First-principles data

| crystal | symmetry | theory | magnetisation μ0M in r2SCAN [T] |
|---|---|---|---|
| hexagonal FeCo2Ir2 | P63/mmc, No. 194 | r2SCAN meta-GGA | 0.19 |
| Ruddlesden-Popper Sr3Fe2O6 | I4/mmm, No. 139 | r2SCAN meta-GGA | 0.00 |
| tetragonal FeCoP | P4/nmm, No. 129 | r2SCAN meta-GGA | 0.00 |
| tetragonal KCrF4 | P4/mbm, No. 127 | r2SCAN meta-GGA | 0.00 |
| PbMnF6 | R-3m | r2SCAN meta-GGA | 0.00 |
| tetragonal BaMnPb | P4/nmm, No. 129 | r2SCAN meta-GGA | 0.00 |
| orthorhombic FeAuF4 | Pmna, No. 53 | r2SCAN meta-GGA | 0.00 |